Ca4S3 in R-3m, (10-11) surface, 3.4 Å film
functional: HSE06
calculated Eg: 0.00 eV